{"compound": "ordered Mg0.5Hg0.25Cd0.25Se", "space_group": "No. 121", "method": "mBJ", "mBJ-calculated energy gap E_g [eV]": 2.17}